Computed values

Hf(In) in Nb3In (space group Pm-3n) (1 out of 8) was studied in HSE06 hybrid DFT, where its density of electronic states g(E) within roughly 0.4 eV on either side of the Fermi level equals 0.914 states/eV per atom.

Within GW (G₀W₀@r2SCAN), neutral V(Au) in Rb3K2AuBi2 (space group R-3m) (32 atoms per supercell) (remark: doubtful) is found to have a calculated largest spacing between adjacent energy levels near the Fermi level of 0.543 eV and a calculated highest occupied to lowest unoccupied eigenvalue gap of 0.543 eV.

The (110) surface of AgInSn2 (space group P4/mmm) (t_film = 4.7 Å) was studied in optB88-vdW, where its density of electronic states g(E) within roughly 0.2 eV on either side of the Fermi level equals 0.602 states/eV per atom.

Neutral V(Zr) in MgZr4N5 (space group I4/m) (30 atoms per supercell) was studied in r2SCAN meta-GGA, where its average displacement of first-nearest-neighbor atoms away from the defect site equals 0.125 Å and its maximum host-atom displacement equals 0.163 Å.

Within HSE06 hybrid DFT, Ta(Ge) in beta-Ge3N4 (1 out of 12) (remark: doubtful: a hybrid seldom loses a moment, so this one has probably kept a false state from its start) is found to have a calculated largest spacing between adjacent energy levels near the Fermi level of 3.530 eV, a calculated highest occupied to lowest unoccupied eigenvalue gap of 0.000 eV, a net spin magnetic moment per cell of 0.000 μB and a highest spin moment of any atom of 0.000 μB.

Ru2Ir2Co5Pt (space group C2/m) was studied in vdW-DF-C09, where its density of electronic states g(E) within roughly 0.4 eV on either side of the Fermi level equals 1.408 states/eV per atom, its spin polarisation near the Fermi level equals -10.08 % and its highest spin moment of any atom equals 1.436 μB.

Within DFT (PBEsol), the (100) surface of TlCuBiCl6 (space group C2) (t_film = 13.8 Å) is found to have a net spin moment of 0.11 μB per atom.

Within DFT-LDA, TaMo2 (space group P4/mmm) is found to have a density of electronic states g(E) within roughly 0.2 eV on either side of the Fermi level of 0.481 states/eV per atom.

The (11-20) surface of CaGeSeO6 (space group P312) (t_film = 7.3 Å) was studied in DFT-LDA, where its E_vac − E_VBM equals 7.21 eV.

Within DFT (PBEsol), the (001) surface of Ti3SiC (space group Pnma) (t_film = 17.6 Å) is found to have a calculated band-gap energy of 0.00 eV.

Within DFT (PBEsol), La3NOS2 (space group C2/m) is found to have a Hill shear modulus of 35.74 GPa, an aggregate Young's modulus Y (VRH) of 91.01 GPa, a VRH Poisson's ratio of 0.273, an aggregate compressional wave velocity VP of 4.588 km/s and a transverse sound velocity vt of the polycrystalline aggregate of 2.563 km/s.

Neutral Mo(Ta) (next to 6 Se) in TaMoSe3Te (space group Pmm2) (24 atoms per supercell) was studied in r2SCAN meta-GGA (remark: doubtful: the cell's symmetry or starting geometry may have kept it from a lower structure), where its density of electronic states g(E) within roughly 0.4 eV on either side of the Fermi level equals 0.514 states/eV per atom.

A free-standing 2D crystal of Ge2ZrF8 (space group C2/m) (2 monolayers) was studied in HSE06 hybrid DFT, where its E_vac − E_VBM equals 7.80 eV.

Within DFT-LDA, LaAlTaNbO8 (space group P2) (remark: doubtful: it includes the strain energy of another functional's geometry) is found to have a mixing energy relative to LaAlTa2O8 and LaAlNb2O8 in the P2 structure of -1.688 meV atom⁻¹.

La substituting for Ti in MoSi2-type Ti2Pd (space group I4/mmm) (1 in 18) was studied in HSE06 hybrid DFT, where its density of electronic states g(E) within roughly 0.4 eV on either side of the Fermi level equals 0.546 states/eV per atom.

Within DFT (PBEsol), Al(Ga) in Ca4GaP (space group P4/mmm) (Al doping level: 25%) is found to have a density of electronic states g(E) within roughly 0.4 eV on either side of the Fermi level of 0.515 states/eV per atom.

The (010) surface of Al3B2P4As (space group Cm) (t_film = 5.3 Å) was studied in HSE06 hybrid DFT, where its calculated band-gap energy equals 0.57 eV.

The (100) surface of Na2PtSe2 (space group Cmc21) (t_film = 3.7 Å) was studied in r2SCAN-L (remark: doubtful: it includes the strain energy of another functional's geometry), where its E_surf equals 0.60 J/m2.

Within mBEEF, Al2Te2Se (space group I41md) is found to have a calculated band-gap energy of 2.22 eV.

Within HSE06 hybrid DFT, neutral V(Se) (site 3 of 4) in SnPt3Se8 (space group C2/m) (24-atom supercell, elemental reference states) (remark: doubtful: it includes the strain energy of another functional's geometry) is found to have a formation energy of 2.05 eV.

Ti2PtSiGe (space group Pmc21) was studied in DFT (PBEsol), where its aggregate compressional wave velocity VP equals 5.830 km/s, its transverse sound velocity vt of the polycrystalline aggregate equals 3.264 km/s and its Debye temperature (elastic) equals 439.0 K.

Ga(In) in Np2Pd2In (space group P4/mbm) (1 out of 6) was studied in PBEsol+SOC (remark: not the ground state), where its density of electronic states g(E) within roughly 0.4 eV on either side of the Fermi level equals 2.401 states/eV per atom, its net spin magnetic moment per cell equals 40.73 μB, its highest spin moment of any atom equals 3.245 μB and its maximum absolute local orbital moment equals 3.410 μB.

The (10-10) surface of Mg3Y3RhPd2 (space group P-62m) (t_film = 19.0 Å) was studied in r2SCAN+D3(BJ)-ATM, where its electron work function equals 3.07 eV.

A (010)-oriented film of ordered Mg0.2Cd0.8Se (thickness ≈ 9 Å, indexed as {110} in the underlying cubic cell, Te substituted for the outermost Se) was studied in DFT (PBEsol), where its calculated direct band gap equals 1.397 eV.

Within PET-OMAD-S (machine-learned potential), neutral V(As) in Sc5Si2As (space group Fmmm) (32-atom supercell, elemental reference states) is found to have a formation energy of 4.21 eV.

The (100) surface of Si2CGe (space group Fmm2) (t_film = 12.2 Å) was studied in r2SCAN meta-GGA, where its average distance from each atom to its closest neighbor equals 1.909 Å, its height difference between the highest and lowest nuclei in the film equals 10.88 Å and its shortest nearest-neighbor distance equals 1.787 Å.

ScHf2Co4Si4 (space group C2/m) was studied in HSE06 hybrid DFT, where its density of electronic states g(E) within roughly 0.4 eV on either side of the Fermi level equals 0.385 states/eV per atom.

C(N) (next to 6 Hf) in ordered Hf0.5Zr0.25Ti0.25N (space group P3m1) (1 out of 16) was studied in MACE-MPA-0 (machine-learned potential), where its substitutional energy equals 1.49 eV.

Within DFT (PBEsol), neutral H(i) in Ti3VGe4Si4 (space group C2) (36-atom supercell, elemental reference states) is found to have a formation energy of 0.42 eV.

Within HSE06 hybrid DFT, ordered YSc1.5Al0.5N3 (space group Pm) is found to have a calculated largest spacing between adjacent energy levels near the Fermi level of 1.096 eV and a calculated highest occupied to lowest unoccupied eigenvalue gap of 1.096 eV.

Within DFT (PBEsol), FrLiPo (space group P4/nmm) is found to have a single-crystal elastic constant C13 of 10.28 GPa, a single-crystal elastic constant C33 of 23.51 GPa, a single-crystal elastic constant C44 of 5.92 GPa, a VRH Poisson's ratio of 0.266, an aggregate compressional wave velocity VP of 2.025 km/s and a transverse sound velocity vt of the polycrystalline aggregate of 1.143 km/s.

The (110) surface of Ni2AgAl3 (space group P4/mmm) (4.1 Å film) was studied in DFT-LDA, where its electron work function equals 4.56 eV.